compound & symmetry & system & functional & remark & result \\
\hline
monoclinic ordered PtNiGe$_{1.25}$Si$_{0.75}$ & Cm, monoclinic & neutral Ge vacancy (V$_{\mathrm{Ge}}$) (site 3 of 4), 32-atom simulation cell & r2SCAN & - & average outward movement of the atoms coordinating the defect site -0.011 Å; largest host-atom relaxation distance 0.138 Å \\
trigonal SnAg$_7$Au$_3$ & P3m1, trigonal & neutral O interstitial defect (O$_{\mathrm{i}}$), 33-atom simulation cell & WC & - & average DOS within approximately ±0.4 eV of the Fermi level 0.282 states/eV per atom \\
cubic ordered Mg$_{0.25}$Hg$_{0.75}$Se & P$\bar{4}$3m, cubic & - & HSE06 & - & calculated largest gap near E$_F$ 0.748 eV; calculated energy gap between occupied and unoccupied states 0.748 eV \\
NiYSiN & - & (100) surface slab, roughly 7 angstroms thick, using the ordered phase's crystallographic axes, outermost nickel atoms replaced by cobalt & LDA & - & average DOS within approximately ±0.2 eV of the Fermi level 0.442 states/eV per atom \\
Mg9Si5 & P63/m & Sb substituting for Mg (11-fold site), 1 in 18 & r2SCAN & - & energy of substitution 1.57 eV \\
BaSrPtO3 & C2/m & P substituting for O (site 2 of 3), 1 in 18 & PBEsol & - & calculated energy gap between occupied and unoccupied states 0.000 eV \\
Ca2RuH6 & Fm-3m & (111) surface, 16.4 Å film & r2SCAN+D3(BJ)-ATM & - & γ$_{surf}$ 0.72 J/m² \\
(110)-oriented cubic ZnYMgCa surface & F$\bar{4}$3m, cubic & slab thickness = 7.8 Å & MS1 & doubtful: it includes the strain energy of another functional's geometry & γ$_{surf}$ 0.83 J/m² \\
MnPtS4 & P2/m & - & rev-vdW-DF2 & doubtful: it relaxed to a cell whose proportions differ from the given one's by over 8% & bulk elastic modulus 46 GPa \\
Ba2IrO4 & I4/mmm & Fe substituting for Ir, 1 in 5 & LDA & doubtful & cell spin magnetic moment 5.419 μB \\
MnFeNiGa & F-43m & (110) surface, 4.0 Å film & HISS & - & average DOS within approximately ±0.2 eV of the Fermi level 0.227 states/eV per atom; spin polarization near the Fermi level 65.30 %; maximum atom-resolved spin moment 4.365 μB \\
monoclinic ordered In$_{0.5}$Al$_{0.5}$P$_{0.375}$As$_{0.625}$ & Cm, monoclinic & neutral As-on-Al antisite defect (As$_{\mathrm{Al}}$) (next to 1 As and 3 P), 32 atoms per supercell, pure elements as reference & r2SCAN & - & defect formation enthalpy ΔH$_f$ 2.74 eV \\
tetragonal AlZn$_2$SrSi & I4mm, tetragonal & neutral Si vacancy (V$_{\mathrm{Si}}$), 25-atom simulation cell & HSE12s & - & average DOS within approximately ±0.4 eV of the Fermi level 0.266 states/eV per atom \\
PdZn3 & I4/mmm & (100) surface, 7.5 Å film & HSE06 & - & work function φ 4.22 eV \\
orthorhombic Sn$_3$InAg$_2$Zr$_2$ & Fmmm, orthorhombic & - & PBEsol & - & calculated bandgap energy 0.00 eV \\
L12 Co$_3$Ti & - & Co-site Pt (Pt$_{\mathrm{Co}}$), 1/24 substitution & PBEsol+DMFT & doubtful: differences from other cells or methods may come from unequal k-meshes, smearings or other settings & largest instantaneous d-electron local moment 1.615 μB \\
trigonal Ti$_2$CN & P3m1, trigonal & Ti-site vanadium (site 6 of 6), 1/24 substitution & r2SCAN & - & unit cell dimension a 3.024 Å; cell parameter along the c axis 14.83 Å; avg. dopant–NN distance (6 neighbors) 2.131 Å; atomic volume change ΔΩ/Ω$_0$ -0.148 % \\
Rh5Sn & Cmmm & neutral Sn vacancy, 36-atom cell & PBEsol & - & average DOS within approximately ±0.4 eV of the Fermi level 1.276 states/eV per atom \\
GaAlP2 & P21/m & neutral P-on-Ga antisite, 32-atom cell, from the pure elements & r2SCAN+D4 & doubtful: it includes the strain energy of another functional's geometry & defect formation enthalpy ΔH$_f$ 2.09 eV \\
hexagonal Hf$_4$SnC$_2$Bi & P$\bar{6}$m2, hexagonal & Sn-site Al (Al$_{\mathrm{Sn}}$), 1/4 substitution & r2SCAN & doubtful & energy of substitution 0.20 eV \\
(100)-oriented tetragonal AlCuNi$_2$ surface & I$\bar{4}$m2, tetragonal & slab thickness = 3.6 Å & optB88-vdW & doubtful: it includes the strain energy of another functional's geometry & γ$_{surf}$ 2.19 J/m² \\
monoclinic PdLa & P2$_1$/m, monoclinic & - & LDA & - & mean atomic volume 23.8 Å3/atom \\
(001)-oriented tetragonal Zn$_2$Fe surface & I4$_1$/amd, tetragonal & slab thickness = 10.9 Å & HSE06 & - & calculated bandgap energy 0.00 eV \\
Sr2MgCd3Sb2Bi2 & Cm & - & HSE06 & - & calculated bandgap energy 0.57 eV \\
hexagonal Co$_6$FeP$_4$ & P$\bar{6}$m2, hexagonal & neutral P vacancy (V$_{\mathrm{P}}$) (9-fold site), 33-atom simulation cell & PBEsol & not the ground state & average outward movement of the atoms coordinating the defect site -0.070 Å; largest host-atom relaxation distance 0.231 Å \\
Mg2BiN & R-3m & neutral Mg-on-Bi antisite, 28-atom cell, from the pure elements & r2SCAN & - & defect formation enthalpy ΔH$_f$ 0.37 eV \\
monoclinic ordered ZnGe$_{0.5}$Si$_{0.5}$N$_2$ & Pm, monoclinic & neutral Zn vacancy (V$_{\mathrm{Zn}}$) (3-fold site), 32-atom simulation cell & CAM-B3LYP & - & calculated largest gap near E$_F$ 2.865 eV; calculated energy gap between occupied and unoccupied states 2.148 eV \\
monoclinic Cd$_5$Mg$_2$S$_5$Se$_2$ & Cm, monoclinic & - & revTPSS & - & calculated largest gap near E$_F$ 1.411 eV; calculated energy gap between occupied and unoccupied states 1.411 eV \\
monoclinic SnZr$_4$Se$_{10}$ & C2/m, monoclinic & - & r2SCAN+D3(BJ) & - & enthalpy of formation -1.33 eV atom⁻¹ \\
tetragonal Si$_4$CGe$_3$ & P$\bar{4}$m2, tetragonal & - & AM05 & - & average DOS within approximately ±0.4 eV of the Fermi level 0.092 states/eV per atom \\
tetragonal AgBGeO$_4$ & I$\bar{4}$, tetragonal & neutral B vacancy (V$_{\mathrm{B}}$), 28-atom simulation cell & HSE06 & - & calculated largest gap near E$_F$ 1.167 eV; calculated energy gap between occupied and unoccupied states 0.795 eV; cell spin magnetic moment 3 μB; maximum atom-resolved spin moment 0.375 μB \\
trigonal SrH$_2$S$_2$ & P$\bar{3}$m1, trigonal & 2D sheet, 1-layer-thick film & r2SCAN+D4 & - & ionisation energy 5.53 eV \\